[HSE06 hybrid DFT] Y2In2Se3S3 [P1] (remark: doubtful: it includes the strain energy of another functional's geometry): energy of mixing from YInSe3 and YInS3 in the R3c structure = 3.170 meV/atom